We ran DFT (r2SCAN) on Ag3PdF8 [R-3m] and found that its log moment slope with log volume is -0.55 and its hydrostatic bulk modulus is 69.4 GPa.